Within r2SCAN+rVV10, CsCmGeS₄ (space group P2₁2₁2₁, #19) is found to have a mean Bader charge (Cs) of 0.84 e, a mean Bader charge (Cm) of 1.89 e, a mean Bader charge (Ge) of 1.40 e and a mean Bader charge (S) of -1.03 e.